Calculated properties

TASK predicts that a Ga vacancy near the interface of SiO2 on the polar faces of Al0.25Ga0.75N (5.8 Å into the Al0.25Ga0.75N from interface 1, the metal face, (0001), of Al0.25Ga0.75N against SiO2, at a site bonded to 4 N) (remark: one site in one model; not converged with the cell's size; an unsure charge correction; the same calculation in HSE06 missed its lab check) has a transition level above valence band of Al0.25Ga0.75N (-1/-2) of 1.45 eV and a transition level above valence band of Al0.25Ga0.75N (-2/-3) of 1.80 eV.